First-principles data

the reaction WO2I* → WOI* + O* on Si-terminated tetragonal WSi2(112)
functional: harmonic transition-state theory on RPBE//rev-vdW-DF2
remark: the saddle has no imaginary mode on a rigid slab
log10 of the forward rate constant in s⁻¹ (200 °C): -1.0
log10 of the forward rate constant in s⁻¹ (300 °C): 1.4
log10 of the forward rate constant in s⁻¹ (400 °C): 3.1

GaN(0001), with OH on three in four of the top Ga atoms and H2O on the rest, after replacing 1.0 OH per nm² by F, 1.05 nm² cell
functional: r2SCAN+rVV10
remark: from a provisional projection; the polar slab has an unscreened field; the starting surface has a lower form
mean ICOHP of the intact back bonds to N before the modification (surface Ga bonded to 1 F of the added atoms): -5.59 eV
mean ICOHP of the intact back bonds to N after the modification (surface Ga bonded to 1 F of the added atoms): -5.79 eV

Si-substituted NiAl(110) (one Al replaced in the terminating Al/Ni plane)
functional: rev-vdW-DF2
height of Si above the clean surface's top atoms: -0.12 Å
displacement of Si from the lattice site: 0.12 Å
distance from Si to the nearest Ni: 2.41 Å
distance from Si to the nearest Al: 2.89 Å
Bader charge of Si: 0.07 e
largest displacement of a host atom: 0.09 Å

Mn cluster with 3 atoms on Cu(111), lowest-energy geometry found, no chemical reaction with the support
functional: r2SCAN+rVV10
remark: this method missed its lab check
binding energy per atom against isolated adatoms (positive if bound): 0.12 eV
energy to detach one atom as an isolated adatom: 0.35 eV
binding energy per atom against free atoms (positive if bound): 2.82 eV